1. MoO2F2(ads) on Mo(111): r²SCAN+rVV10//rev-vdW-DF2 (remark: the same calculation in rev-vdW-DF2 missed its lab check on binding energies) G_ads (harmonic), 10 Pa, 200 °C -4.76 eV, G_ads (harmonic), 10 Pa, 300 °C -4.47 eV, G_ads (harmonic), 10 Pa, 400 °C -4.18 eV